Calculated properties

LDA gives ScBN<sub>2</sub> (space group P-6m2) an average v<sub>F</sub> of 2.059 10⁵ m/s.
PBE gives Sn2GeC (space group P-4m2) (-1% biaxial strain in the (001) plane) an average v<sub>F</sub> of 3.842 10⁵ m/s, a strain energy per atom of 1.893 meV atom⁻¹ and a mean in-plane stress (negative in compression) of -1.109 GPa.
PBE gives CsK<sub>3</sub> (space group Fm-3m) (remark: doubtful) an average v<sub>F</sub> of 5.246 10⁵ m/s.
revPBE predicts that ZrTe (space group P-6m2) (+0.75% biaxial strain in the (0001) plane) has an average v<sub>F</sub> of 2.894 10⁵ m/s.
r2SCAN+rVV10 gives ZnSnN2 (space group P-6m2) (remark: doubtful) an average v<sub>F</sub> of 2.888 10⁵ m/s.
PBE gives IrAl<sub>3</sub> (space group Pm-3m) (remark: doubtful) an average v<sub>F</sub> of 9.363 10⁵ m/s.
PBEsol gives half-Heusler ErNiSb (-2.25% biaxial strain in (001), no Poisson relaxation) an average v<sub>F</sub> of 0.508 10⁵ m/s, a spin polarisation near the Fermi level of -92.90 %, a largest local spin magnetic moment μ<sub>spin</sub> of 2.644 Bohr magnetons and a mean in-plane stress (negative in compression) of -5.865 GPa.
vdW-DF-cx predicts that AlZn (space group Pmma) (remark: doubtful) has an average v<sub>F</sub> of 12.61 10⁵ m/s.
PBE+rVV10L predicts that TaN (space group P6<sub>3</sub>/mmc) (remark: doubtful) has an average v<sub>F</sub> of 4.816 10⁵ m/s.
LDA predicts that cubic ReO<sub>3</sub> (uniaxial strain ε = -1% along [001]) has an average v<sub>F</sub> of 9.196 10⁵ m/s, a strain energy per atom of 2.914 meV atom⁻¹ and a uniaxial stress σ (positive in tension) of -7.241 GPa.
r2SCAN predicts that InAlNSb (space group R3m) (under biaxial strain of -2% in the (0001) plane) (remark: doubtful) has an average v<sub>F</sub> of 4.444 10⁵ m/s.
r2SCAN+rVV10 predicts that InTlNSb (space group P3m1) (remark: doubtful) has an average v<sub>F</sub> of 6.349 10⁵ m/s.
r2SCAN predicts that CuIn (space group P4/mmm) (remark: doubtful) has an average v<sub>F</sub> of 11.12 10⁵ m/s.
WC gives WAl (space group Cmmm) (remark: doubtful) an average v<sub>F</sub> of 6.918 10⁵ m/s.
r2SCAN predicts that B2 CoAl (space group Pm-3m) (remark: doubtful) has an average v<sub>F</sub> of 2.980 10⁵ m/s.
r2SCAN predicts that SbSe3 (space group P4/mmm) (+3.6% shear strain between [001] and [100]) (remark: doubtful) has an average v<sub>F</sub> of 10.79 10⁵ m/s.